First-principles data

1. gallium nitride, niobium replacing gallium, charge +1, spin 1/2, about C1 symmetry, nucleus: Ga with 4 N at 1.93 to 1.97 Å, 3.18 Å from the atom with the most spin: PBEsol on HSE06 geometries (remark: the isotropic part lacks core polarization) isotropic ⁶⁹Ga hyperfine coupling a 146 MHz, axial ⁶⁹Ga hyperfine coupling b (A∥ = a + 2b) 3.48 MHz